Simulation summary

TaN(001)/amorphous Al2O3/TaN(001) with an excess of 4.8 O atoms nm⁻², Ta atom (bonded to 1 O at 1.77 Å and 5 N at 2.12 to 2.38 Å; bonded to the added O; in the electrode's outer plane) at interstitial O (2.0 Å into the amorphous Al2O3 from the electrode's outer plane) in a stack / LAK ΔSCF on r²SCAN geometries (remark: atoms' shifts narrowly missed their lab check; one small model of the interface; the stack has a lower, rebuilt form; includes a wider rearrangement of the stack; atoms move off their sites) / offset of the solid's Fermi-referenced Ta 4f binding energy from the vacuum-referenced Ta 4f ionization energy of gaseous TaF5 -10.80 eV / Ta 4f BE shift vs. the mean BE inside the defect-free electrode 0.84 eV